Simulation summary

crystal  system  functional  remark  net growth per cycle (GPC) of Ir at 100 °C [atoms/nm²]  net growth per cycle (GPC) of Ir at 300 °C [atoms/nm²]
three-reactant thermal ALD of iridium on the Ir(111) facet, with an Ir(CH2CHCH2)(CO)3 dose, then an O2 dose, then a NH3 dose  doses: 10 Pa for 2 s then 100 Pa for 10 s then 100 Pa for 10 s, with 5 s purges  a mean-field microkinetic model on rev-vdW-DF2 (worse than guessing on published processes)  this model missed its lab check; the model has no sink for the precursor's carbon, so any that stays limits growth; by-products leave only because the model's crowding weakens their binding; unlimited, CVD-like growth from an endless supply of gas, with solid C favoured  5.2  17